Simulation summary

r2SCAN+rVV10 gives TlIBr [I4/mmm] a CBM effective mass of 0.77 m₀. r2SCAN meta-GGA gives PtGaSi [P4/nmm] a Bader partial charge averaged over Pt sites of -1.86 e, a Bader partial charge averaged over Ga sites of 0.60 e and a Bader partial charge averaged over Si sites of 1.25 e. r2SCAN meta-GGA gives GdB3O6 [C2/c] a hole mass 2° off the bc-plane normal of 1.2 m₀, a hole eff. mass (2° from c) of 2.4 m₀ and a b-axis hole effective mass of 7.1 m₀. r2SCAN+rVV10 gives RhSeF [C2/m] a rate of change of the band gap with pressure of -6.0 meV/GPa, a calculated change in band gap per unit volumetric strain of 0.21 eV, a calculated dE_g^dir/d ln V of 0.34 eV and a bulk modulus of 35.7 GPa.